DFT results

r2SCAN gives the 12 O atoms (those within 4 Å of the defect) at an O vacancy holding one H (charge -1; as H on metal; the missing O was bonded to 1 In, 2 Ga and 1 Zn; nearest metals Zn at 1.8 Å, Ga at 2.2 Å, Ga at 2.4 Å, In at 2.5 Å and Ga at 2.9 Å) in amorphous InGaZnO4 (a-InGaZnO4) (remark: not checked against measurements; a learned potential made the glass; it may ionize in a larger cell; metals trap two of the electrons, and in HSE06 such forms are almost never as stable as charge +1; includes a lasting rearrangement of the glass; without the cell's charged background, about 0.2 eV higher per unit of positive charge) an initial-state ⟨EB(defect) − EB(no defect)⟩ for the O 1s level of the same atoms of 0.06 eV.